Simulation summary

| Crystal | Space group | System | Method | DOS within ~0.2 eV of E<sub>F</sub> [states/eV per atom] |
|---|---|---|---|---|
| Au1 La2 Rh2 | P4/mbm | - | HSEsol+SOC | 0.493 |
| L12 YbAl<sub>3</sub>(311) surface | - | 7.6 Å slab | r²SCAN+D3(BJ)+SOC | 2.157 |